First-principles data

r2SCAN gives CaAgTl [P-6m2, No. 187] a visible light transmission (VLT) through a 10 nm film of 33 %, a width of the hyperbolic frequency range of 0.06 eV and an absorptive part ε2 of the interband dielectric function averaged from 800 to 2500 nm of 17.